Computed values

crystal & space group & case & method & remark & formation energy [eV] \\
\hline
In$_7$Ag$_4$Au & Amm2, no. 38 & neutral B interstitial, 24-atom cell, from the pure elements & MACE-MPA-0 (machine-learned potential) & - & 2.00 \\
HfIn$_2$MgO$_6$ & R3, no. 146 & neutral O monovacancy (site 1 of 2), 40-atom cell, from the pure elements & SevenNet-0 (machine-learned potential) & - & 4.27 \\
Pt$_2$B & Fddd, no. 70 & neutral H interstitial, 24-atom cell, B-rich & hybrid DFT (HSE06) & doubtful: it includes the strain energy of another functional's geometry & 0.48 \\
Ga$_3$NPAs & P3m1, no. 156 & neutral As monovacancy (site 1 of 2), 36-atom cell, from the pure elements & r²SCAN+D3(BJ) & - & 2.27 \\